## monoclinic Ca6FeN5 (C2)
DFT (r2SCAN) results
density: 3.06 g/cm³
energy above competing phases: 182 meV/atom
cohesive energy: 4.20 eV/atom

## hexagonal W2IrN (P-6m2)
DFT (r2SCAN) results
shear modulus: 199 GPa
Young's modulus: 509 GPa

## hexagonal ordered Ta0.5Nb0.5N (P-6m2)
DFT (r2SCAN) results
spin polarisation of the current, negative for the minority spin: 0.00 %
lowest plasma frequency of any direction: 0.89 eV
highest plasma frequency of any direction: 1.17 eV
resistivity times mean free path: 171.0 10⁻¹⁶ Ω m²
resistivity times mean free path, along the best axis: 146.7 10⁻¹⁶ Ω m²
resistivity times mean free path, along the worst axis: 256.1 10⁻¹⁶ Ω m²

## orthorhombic LiHgGaTe3 (C2221), bands: hse06, direction: fastest, kelvin: 300, field: 100, length: 50
ensemble Monte Carlo (on r2SCAN's valleys corrected by HSE06) results
mean velocity of electrons over their first 50 nm at 100 kV/cm: 2.32 10⁷ cm/s
electron mobility along the field by Monte Carlo: 640 cm²/(V s)

## VFeSb (F-43m)
DFT (r2SCAN) results
volume: 16.7 Å³/atom

## tetragonal CuAlGeSiAs4 (I-4)
hybrid DFT (HSE06) results
calculated band gap: 0.98 eV

## cubic CsAu (Fm-3m)
r2SCAN with independent particles and HSE06's gap, where absorption reaches 1 per μm results
photon energy at which absorption reaches 1 per μm: 2.50 eV

## tetragonal CsCo2As2 (I4/mmm), double counting: fixed, bands: pbesol, kelvin: 600, wavelength: 5000
PBEsol+DMFT at 600 K with no U on the anions and a fixed double counting, paramagnetic, from the conductivity under 0.5 eV results
plasma energy of the conductivity under 0.5 eV by DMFT: 3.02 eV